Computed values

Sc3Au2Cu intermetallic in #123, (1 1 0) surface plane, 9.4 Å thick layer | r2SCAN+rVV10+SOC | density of states within about 0.2 eV of the Fermi energy 0.822 states/eV per atom